Computed values

- triclinic Ni3SnO5 (P-1): r2SCAN+U+rVV10 formation energy per atom -1.45 eV/atom
- Ca4MgPtSi2 (I4/mcm): r2SCAN incompressibility 55 GPa